DFT results

Hᵢ in Lu₆Ta₃C₈ [P3̄1m] was studied in r²SCAN, where its E_bind (single H interstitial) equals 1.44 eV, its ΔV_rel(H_i) equals -1.3 Å³ and its net spin moment change of the simulation cell after inserting one hydrogen atom equals -0.88 μ_B.